Simulation summary

formula; symmetry; system; functional; remark; change in defect formation energy at -1.5% volumetric strain under hydrostatic deformation, charge state -1, Fermi level at the VBM [meV]; change in defect formation energy at +1.5% volumetric strain under hydrostatic deformation, charge state -1, Fermi level at the VBM [meV]; ΔE_form (-2% biaxial strain, (001) plane, q = -1, EF at VBM) [meV]; ΔE_form (+2% biaxial strain, (001) plane, q = -1, EF at VBM) [meV]; strain-induced shift in formation energy for the lowest-energy defect orientation, uniaxial stress along [100], -1% strain, q = -1, EF = E_VBM [meV]; strain-induced shift in formation energy for the lowest-energy defect orientation, uniaxial stress along [100], +1% strain, q = -1, EF = E_VBM [meV]
β-Si3N4; P63/m; B on Si's site next to interstitial O, in its lowest form at each charge; HSE06; not checked against measurements; -124; 114; -337; 263; -87; -12